Simulation summary

compound & method & remark & n-type Schottky barrier [eV] & p-type Schottky barrier [eV] \\
\hline
NiSi2 on InGaAs2(001) & r²SCAN with HSE06 band edges & this method failed a lab check: a barrier's change between two contacts on one III–V crystal; this method failed a lab check: a barrier's change between two nitrides or other such compounds on Si or Ge & -0.0210 & 0.540 \\